Calculated properties

We ran ωB97M(2) with measured sublimation enthalpies and rev-vdW-DF2's formation energy of the solid on the reaction Cu(hfac)2(g) + 2 Al(CH3)3(g) + 21/2 H2(g) → CuAl(s) + Al(hfac)(CH3)2(g) + CH3CCH(g) + C2H4(g) + 4 CH4(g) + 2 H2O(g) + 6 HF(g) (hfac: hexafluoroacetylacetonate) (remark: the same calculation in ωB97M-V missed its lab check) and found that its 298 K reaction enthalpy is -8.37 eV.
We ran harmonic transition-state theory on rev-vdW-DF2 on the elementary step SiCl3OC(CH3)(CHC(CH3)(O))* → SiCl2OC(CH3)(CHC(CH3)(O))* + Cl* over the Co/Si-terminated CoSi2(110) slab (remark: this method missed its lab check on barriers; a lower, chelated state may have been missed; DFT didn't follow the whole path) and found that its log₁₀ of the forward rate constant kf (s⁻¹) at 200 °C is 7.1, its log₁₀ of the forward rate constant kf (s⁻¹) at 300 °C is 8.0 and its log₁₀ of the forward rate constant kf (s⁻¹) at 400 °C is 8.6.
We ran transition-state theory with Eckart tunneling on ωB97M-V//ωB97X-D3(BJ) on the gas-phase formation of MoO2(CH3CH2O)Cl and HCl from MoO2Cl2 and CH3CH2OH by protonolysis (remark: this method missed its lab check on rates) and found that its log₁₀ reaction probability per collision (100 °C, high-pressure limit) is -8.8, its log₁₀ reaction probability per collision (200 °C, high-pressure limit) is -8.2, its log₁₀ reaction probability per collision (300 °C, high-pressure limit) is -7.8 and its log₁₀ reaction probability per collision (400 °C, high-pressure limit) is -7.4.
When an O atom (bonded to 3 Ga; 2.90 Å from the defect) at an O vacancy with one H 3.9 Å away (charge -1; as H on metal; the missing O was bonded to 2 Ga and 2 Zn; the metals nearest to the vacant site are Ga at 1.4 Å, Ga at 1.7 Å, Ga at 2.1 Å, Ga at 3.0 Å and Ga at 3.6 Å) in amorphous Ga-Zn oxide (Ga:Zn = 5:1) is calculated with HSE06 on r²SCAN geometries (remark: such values missed their lab check; a learned potential made the glass; metals trap two of the electrons), the nuclear quadrupole coupling constant C_Q of ¹⁷O is 6.71 MHz.
We ran HSE06 on r²SCAN+rVV10 geometries on Al/Mo co-doped tetragonal HfO2 (P42/nmc) with 12.5% Al and 6.25% Mo on the cation sites (cell and ions relaxed to zero stress, single Hf26Al4Mo2O64 SQS cell) (remark: the same calculation in r2SCAN+rVV10 missed its lab check; the tetragonal cell is distorted, and is tetragonal only on average) and found that its ΔE vs. Pca2_1 is -41.5 meV per formula unit.
We ran DFT-PBEsol on the band of the symmetric Si-H stretch of SiH3 bonded to Si (one mode per cell) at the reacting site after the step Si2H6(g) → Si2H5* + H* (at two neighbouring top atoms (bare Si and bare Si)) on (111)-oriented silicon with hydrogen surface termination outside the reaction site (computational cell 1.2 nm² in area) (remark: the product may have lower forms) and found that its ν̃_harm is 2134 cm⁻¹.
When a surface Al atom (bonded to 6 Ni and 2 Al, and to Cl of the adsorbate; 0.1 Å above the adsorbate-free surface's top heavy atom; one of 4 alike) beside intact adsorbed NbCl5 on clean (110) surface of NiAl (surface coverage 1.08 nm⁻²) is calculated with PBEsol ΔSCF on r²SCAN+rVV10 geometries (remark: its lab check passed, but had no case like this), the Al 2p3/2 core-level shift with respect to the substrate line is 0.40 eV.
When ZnO (P63mc) with V on 1.39% of the Zn sites (5.9×10²⁰ cm⁻³) (periodic array of neutral dopants, at the undoped r2SCAN lattice, no spin-orbit coupling) is calculated with DFT-r2SCAN (remark: not checked against measurements; one dopant per cell can't show mixed charge states), the number of conduction-band electrons per donor is 1.
When the reaction La-O + HBr → La-Br + H-O of one molecule with one La-O bond in a-La2Si2O7 (one representative site: d(La–O) = 2.52 Å, attacked La neighbors 8 O, leaving O neighbors 1 Si + 3 La, ∠La–O–X = 96°, 113°, 125° from this bond) is calculated with PBE0-D3(BJ) on r²SCAN+rVV10 geometries (remark: a learned potential made the glass), the theoretical Γ-point band gap of the cell before the molecule is introduced is 6.96 eV.
When In (space group I4/mmm) (body-centred tetragonal structure, in shear on (011) along [100], other stresses relaxed) is calculated with DFT-r2SCAN (remark: in r2SCAN the structure is unstable, or nearly so, even before it's strained), the G (small strain) is 6.0 GPa.
We ran r²SCAN+rVV10 on the band of the torsion of OH bonded to Si (one mode per cell) at the reacting site before the step O-HfCl3* + MeOH → O-HfCl2(OMe)* + HCl (earlier: HfCl4 binds at O-H and loses Cl as HCl) on α-cristobalite SiO2(101) with 4.9 single silanols per nm² (1.6 nm² cell) (remark: not checked against measurements) and found that its infrared intensity I⊥ (per cell, field perpendicular to the surface plane) is 3.5 km/mol.
When gaseous FeCpH(CO) (name: carbonyl(cyclopentadienyl)hydridoiron) is calculated with G0W0@ωB97X-D3(BJ)//ωB97X-D3(BJ) (remark: not checked against measurements), the EB of occupied level 13 (numbered from the HOMO, degenerate levels grouped) is 14.2 eV, the EB of occupied level 14 (numbered from the HOMO, degenerate levels grouped) is 14.2 eV, the EB of occupied level 15 (numbered from the HOMO, degenerate levels grouped) is 15.6 eV, the EB of occupied level 16 (numbered from the HOMO, degenerate levels grouped) is 15.7 eV, the EB of occupied level 17 (numbered from the HOMO, degenerate levels grouped) is 15.9 eV and the EB of occupied level 18 (numbered from the HOMO, degenerate levels grouped) is 17.9 eV.
We ran r²SCAN+rVV10 on the band of the torsion of OH bonded to Ga (one mode per cell) at the reacting site before the step O-HfCl3* + H2O → O-HfCl2(OH)* + HCl (earlier: HfCl4 binds at O-H and loses Cl as HCl) on amorphous InGaZnO4 with a surface OH density of 6.9 nm⁻² (computational cell 1.2 nm² in area) (remark: not checked against measurements; one small patch, and a learned potential made the glass; other bonds also changed, which the equation doesn't show) and found that its infrared intensity I⊥ (per cell, field perpendicular to the surface plane) is 9.1 km/mol.
We ran r²SCAN+rVV10 on the etch step (*Si)SiF3 + *Ge-F → *Si-*Ge + SiF4(g), where the two that stay were already bonded before the step (SiF4 leaving, with a neighbour's F; once the site has reacted with 2 F2) on Si0.5Ge0.5(100)(2×1) with two F per dimer (one on each atom) (Si–F = 1.56/1.58/1.60 Å and Si–Si = 2.33 Å at the reacting Si before scission of its 2.33 Å bond, 1.22 nm² supercell) (remark: its k-points omit Γ, so the gap may be too wide; may include the relief of strain in an etched pit; one random arrangement of the alloy) and found that its slab HOMO energy vs. vacuum after reaction, with any gas-phase product removed is -6.81 eV and its E_LUMO − E_vac of the slab (after the step, any gaseous product desorbed) is -5.59 eV.
When Cl loss from adsorbed AlCl2 to give AlCl* and Cl* on the Al/Co termination of CoAl(110) after preadsorption of 5.5 P atoms nm⁻² (slab area 0.91 × 10⁻¹⁴ cm² per cell) is calculated with harmonic transition-state theory on optB88-vdW//rev-vdW-DF2 (remark: the same calculation in rev-vdW-DF2 missed its lab check on clean surfaces' barriers; the program warned about an electronic state; the saddle has no imaginary mode on a rigid slab; the surface itself rearranges), the log₁₀ of the forward rate constant kf (s⁻¹) at 200 °C is 1.2, the log₁₀ of the forward rate constant kf (s⁻¹) at 300 °C is 3.1 and the log₁₀ of the forward rate constant kf (s⁻¹) at 400 °C is 4.5.
When the (Al_Ga + F_N) complex in wurtzite GaN (space group P6_3mc) (charge +1, spin 1/2, about Cs symmetry, nucleus: Ga with 3 N at 1.89 to 1.91 Å, 3.4 Å from the atom with the most spin, mean of 2 alike) is calculated with r²SCAN on HSE06 geometries (remark: this charge is never the stable one), the ⁶⁹Ga quadrupole coupling constant is 79.5 MHz and the spin density integrated over the atom's Voronoi cell is 0.053 electrons.
We ran r²SCAN+rVV10 on Li-Ti codoped zincblende AlN with 2.08% and 4.17% of the cations replaced, respectively (cell and ions relaxed to zero stress, single Al45Ti2LiN48 SQS cell) (remark: not checked against measurements) and found that its a-axis length is 4.379 Å.
We ran rev-vdW-DF2 on the reaction Ru(PhEt)(chd)* → Ru(cyclo[CH2CHCHCHCHCH])(PhEt)* + H* on Ru(10-15) precovered with 5.9 O per nm² (1.69 nm² cell, PhEt: ethylbenzene, chd: 1,3-cyclohexadiene) (remark: this method missed its lab check on clean surfaces' barriers; the layer rearranges into a higher form than its reference, and a lower one may exist; the search may have missed a lower arrangement of the layer) and found that its apparent activation barrier, referenced to the gas-phase reactant is -3.15 eV and its ΔETS relative to the clean surface (gas-phase reference for both) is 2.10 eV.
We ran DFT-r2SCAN on a Zn atom (bonded to 4 O; 2.61 Å from the defect) at interstitial H (charge -1; as a hydroxyl; nearest metals In at 2.4 Å, In at 2.5 Å, In at 2.6 Å, Zn at 2.6 Å and In at 2.9 Å) in In-Zn-O in the amorphous phase (In:Zn at. ratio 2:1) (remark: not checked against measurements; a learned potential made the glass; the structure isn't a minimum in HSE06; it may ionize in a larger cell; metals trap two of the electrons, and in HSE06 such forms are almost never as stable as charge +1; includes a lasting rearrangement of the glass; without the cell's charged background, about 0.2 eV higher per unit of positive charge; with the core hole its sign may differ) and found that its Zn 1s binding energy shift in the initial-state approximation, relative to the Zn mean in the pristine film is 0.20 eV and its defect-induced initial-state shift in the Zn 1s binding energy of the same atom is 0.40 eV.
When the etch step (*N)(*O)2Si(NH2) + HF(g) → (*O)2SiF(NH2) + *NH (HF breaking the Si-N back bond) on NH2/OH/NH-terminated a-Si2N2O (1.7, 3.4 and 3.4 groups/nm², respectively) (Si center, neighbors before reaction O (1.63 Å), O (1.64 Å), N (1.71 Å) and N (1.72 Å), scission of the 1.72 Å bond, 1.18 nm² cell) is calculated with r²SCAN+rVV10 (remark: not checked against measurements; its edge-sharing tetrahedra may be unusually reactive; one patch of a glass that a learned potential made; one site of one small amorphous model; the surface is metastable, as it has a lower form), the ΔE (separated reactants → product) is -0.63 eV.
We ran HSE06 on r²SCAN geometries on a Ga atom (neighbours O at 1.82, 1.86 and 1.86 Å; H at 1.65 Å; nearest metal In at 3.14 Å; 1.65 Å from the defect) at an O vacancy holding one H (charge +1; as H on metal; the missing O was bonded to 2 In, 1 Ga and 1 Zn; nearest metals Ga at 1.9 Å, In at 2.3 Å, Zn at 2.5 Å, In at 2.7 Å and In at 3.9 Å) in amorphous mixed oxide of indium, gallium and zinc in the atomic proportions 4:1:1 (remark: such values missed their lab check; a learned potential made the glass) and found that its NQCC C_Q for Ga-71 is -12.0 MHz and its asymmetry ηQ of the quadrupole coupling tensor is 0.62.
When antipolar orthorhombic (Pbca) HfO2 doped with 6.25 cat.% In, charge-compensated by oxygen vacancies on 1.56% of the O sites (εxx = εyy = +2% referred to the polar phase's (001) plane, this phase's own lowest-energy orientation, one SQS realization, Hf30In2O63) is calculated with DFT-r2SCAN (remark: not checked against measurements), the energy relative to the polar orthorhombic Pca2_1 film is -17.2 meV per formula unit.
When 2H-MoTe2 (P63/mmc) with Sb on 1% of the Te sites (2.6×10²⁰ cm⁻³) (bulk layered crystal, periodic array of neutral dopants, at the undoped r2SCAN+rVV10 lattice, no spin-orbit coupling) is calculated with TASK on r²SCAN+rVV10 geometries (remark: the same calculation in HSE06 missed its lab check; the sampled k-points may miss some valleys), the optical gap widening in a charged cell of the undoped host with as many holes and a uniform negative background is 0.057 eV, the optical effective mass m*_opt of the dopant-free host with as many holes and a uniform neutralizing background is 1.10 mₑ and the unscreened plasma frequency ħω_p (undoped host, same hole density, compensating jellium) is 0.571 eV.
When the band of the rock of NH2 bonded to N (mixed with the bend of NH bonded to Mo and N; wag of NH2 bonded to two Si; one mode per cell) at the reacting site after the step N-MoF5* + N2H4 → N-MoF4(NHNH2)* + HF (earlier: MoF6 binds at N-H and loses F as HF; one surface proton had also moved) on β-Si3N4(0001) with 6.0 NH2/nm² and 6.0 NH/nm² (computational cell 1.5 nm² in area) is calculated with rev-vdW-DF2 (remark: not checked against measurements; the product may have lower forms), the infrared intensity I⊥ (per cell, field perpendicular to the surface plane) is 15 km/mol.
We ran DFT-HSE06 on the Co_W+O_Se complex, two substituents on neighbouring sites, in isolated free-standing monolayer 2H-WSe2 (remark: such values missed their lab check) and found that its (−2/−1) defect level above the top of the valence band is 2.09 eV, its (−2/−1) defect level below the bottom of the conduction band is -0.02 eV and its CTL (-1/-2) w.r.t. vacuum is -3.38 eV.
When the reactant complex of the gas-phase addition MoO2(acac)2 + N2H4 → MoO(NH2NH)(acac)2(OH) (singlet; acac: acetylacetonate) is calculated with r²SCAN-D4//ωB97X-D3(BJ) (remark: not checked against measurements), the enthalpy relative to the separated reactants at 298 K is -34.6 kJ mol⁻¹.
When a Si dangling bond (backed by three Si, a centre of the Pb family) with added F near the interface of Si2N2O/Si(001) (distance from interface 1 into the Si: 0.9 Å) is calculated with DFT-HSE06 (remark: one site in one model; the site was built around H, so may be tight; a lower structure may be missing; not checked against measurements), the E_bind (EF at Si VBM, relative to interstitial F at 8.0 Å depth in Si, positive = bound) is 2.13 eV, the Eb (relative to F_i at 8.0 Å depth in Si, EF = EV + Eg/2 of Si, positive if bound) is 2.82 eV and the energy cost of moving the bound F to an interstitial site 8.0 Å into the Si when the Fermi level lies at the Si conduction band minimum (CBM) is 2.76 eV.
We ran RPBE on rescaled r²SCAN geometries on (210) cleavage of TiC (space group Fm-3m) (stepped fracture surface, lateral cell size 4.33 Å by 9.68 Å) (remark: not checked against measurements; may depend on the slab's thickness) and found that its Griffith work of fracture after relaxation (both fracture surfaces together, lowest-energy structure identified by r2SCAN) is 4.39 J/m².
We ran r²SCAN+rVV10 on the reaction Ge-Se + NH3 → Ge-NH2 + H-Se of one molecule with one Ge-Se bond in a-GeSe (at one 2.4 Å bond picked as typical, with the attacked Ge bonded to 2 Se and 2 Ge, and the leaving Se to 2 Ge at an angle of 96° to the bond, at the transition state) (remark: a learned potential made the glass; the highest of 2 saddles; the attacked bond doesn't fully break) and found that its Bader atomic charge Q of the attacked germanium centre is 0.67 e, its Bader charge on the leaving Se atom is -0.35 e, its partial charge (Bader) on the molecule's N is -1.34 e and its atoms-in-molecules (AIM) net charge of the transferred hydrogen is 0.05 e.
We ran r²SCAN+rVV10 on antipolar orthorhombic (Pbca) ZrO2 doped with 6.25 cat.% La, charge-compensated by oxygen vacancies on 1.56% of the O sites (εxx = εyy = +1% referred to the polar phase's (111) plane, this phase's own lowest-energy orientation, one SQS realization, Zr30La2O63) and found that its effective coordination number of lanthanum is 6.6, its average first-shell bond length of La is 2.406 Å, its effective coordination number of zirconium is 6.7, its average first-shell bond length of Zr is 2.154 Å, its effective coordination number of oxygen is 3.3 and its average first-shell bond length of O is 2.158 Å.
We ran r²SCAN ΔSCF on r²SCAN+rVV10 geometries on a surface Al atom (bonded to 5 O, and to S of the adsorbate; 1.6 Å below the adsorbate-free surface's top heavy atom) beside intact adsorbed EtSH on hydroxyl-covered α-Al2O3(1-102) bearing 4.1 bridging and 4.1 terminal OH per nm² (surface coverage 0.82 nm⁻²) (remark: its lab check passed, but had no case like this; at best metastable, as a reacted form is lower) and found that its Al 2p3/2 core-level shift with respect to the substrate line is 0.09 eV, its initial-state Al 2p3/2 chemical shift referenced to the substrate signal is 0.15 eV and its final-state contribution to the Al 2p3/2 core-level shift relative to the substrate peak is -0.06 eV.
We ran rev-vdW-DF2 on a single Sn adatom on monolayer MoSe2 (remark: the same calculation in r2SCAN+rVV10 missed its lab check on barriers) and found that its lowest hopping diffusion barrier is 0.149 eV.